Simulation summary

According to r²SCAN, Ba2(O2)F2 in C2/m has a total magnetic moment per atom of 0.0 μ_B/atom.